DFT results

* C4MoTa2V (#25): optPBE-vdW atomic volume 11 A^3/atom
* CdZn2SeTeS (Cm): DFT-HSE06 atomic volume 26 A^3/atom
* AgBaSTe2Y (#63): DFT-r2SCAN atomic volume 30 A^3/atom
* GaMnRh2 (#225), uniaxially strained by -1.5% along [001]: r2SCAN+rVV10 atomic volume 13 A^3/atom
* ordered In0.8Al0.2As0.4Sb0.6 (#44): DFT-PBEsol atomic volume 31 A^3/atom
* F6InTa (#148): DFT-PBEsol atomic volume 25 A^3/atom
* ordered CuSnAs1.5Sb0.5 (#5): DFT (LDA) atomic volume 25 A^3/atom
* Bi3Ga4Sb (#215): DFT-PBEsol atomic volume 31 A^3/atom